Simulation summary

rhombohedral Ni₂AuAl₄ intermetallic (R3̄m)
functional: LDA
remark: doubtful: it includes the strain energy of another functional's geometry
formation energy from the elements: -0.43 eV atom⁻¹

MnGa2S2Se2 (P1)
functional: r²SCAN+rVV10
formation energy from the elements: -0.88 eV atom⁻¹

CaMg5As4 (P-3m1)
functional: LDA
remark: doubtful: it includes the strain energy of another functional's geometry
formation energy from the elements: -0.80 eV atom⁻¹

orthorhombic Ir₆ZnAl₅ intermetallic (Cmmm)
functional: PET-MAD-S 1.6 (machine-learned potential)
formation energy from the elements: -0.94 eV atom⁻¹

tetragonal LiAgAl₂Se₄ (lithium silver aluminum selenide) (I4̄2m)
functional: BLYP
formation energy from the elements: -1.03 eV atom⁻¹

AuCuPS4 (I-4)
functional: r2SCAN
remark: doubtful: it includes the strain energy of another functional's geometry
formation energy from the elements: -0.21 eV atom⁻¹

tetragonal MnCoIn intermetallic (I4mm)
functional: PET-OMat-S (machine-learned potential)
formation energy from the elements: 0.06 eV atom⁻¹

tetragonal Nb₃C₂ (niobium carbide) (P4/mbm)
functional: PBEsol
formation energy from the elements: -0.27 eV atom⁻¹